Simulation summary

[PBEsol] α-cristobalite SiO2(101) with 4.9 single silanols per nm², band of the Si-O stretch of OH bonded to Hf and Si (mixed with the torsion of OH bonded to Si; 2 modes per cell) at the reacting site before the step Hf-O-H* + HfCl4 → Hf-O-HfCl3* + HCl (earlier: HfCl4 binds at O-H and loses Cl as HCl, then H2O replaces the grafted group's Cl with OH, releasing HCl (three times)), 1.6 nm² cell (remark: not checked against measurements): infrared intensity per cell for polarization perpendicular to the surface = 20 km/mol